crystal	symmetry	case	method	result
Al1 Pt4 Sc2 Si3	P-4m2	germanium replacing silicon (8-fold site), sublattice concentration 1/12	PET-OMAD-S (machine-learned potential)	substitutional energy 0.5 eV
Al4 Co2 Rh1	R-3m	-	DFT (r2SCAN)	a 4.070 Å; cell length c 19.46 Å; ρ 5.865 g/cc; average nearest-neighbor distance 2.426 Å; smallest interatomic separation 2.402 Å